DFT results

formula  case  method  remark  electric quadrupole coupling constant C_Q of the O-17 nucleus [MHz]
amorphous form of InGaZnO$_4$  O atom (bonded to 1 In, 1 Ga and 1 Zn; to 2 In, 1 Ga and 1 Zn without the defect; 3.32 Å from the defect) at interstitial H (charge -1; as a hydroxyl; nearest metals Zn at 2.4 Å, Ga at 2.5 Å, Ga at 2.5 Å, In at 2.7 Å and Zn at 3.2 Å)  LAK on r2SCAN geometries  such values missed their lab check; a learned potential made the glass; metals trap two of the electrons, and in HSE06 such forms are almost never as stable as charge +1; includes a lasting rearrangement of the glass  5.30